crystal	symmetry	system	functional	remark	surface energy per unit area [J m⁻²]
Al4P2AsSb	Cm	(0 1 0) face, 8.1 Å film	PET-OMAD-S+D3(BJ) (machine-learned potential)	-	1.0
TiWO5	Pmn21	(100) surface, 3.8 Å film	MACE-MPA-0 (machine-learned potential)	-	0.4
In2Te5	I4/m	(100) surface, 12.0 Å film	r²SCAN	doubtful: it includes the strain energy of another functional's geometry	0.2
pyrite-type copper disulphide	-	(0 0 1) face, 5.7 Å film	PET-OMat-S (machine-learned potential)	-	0.1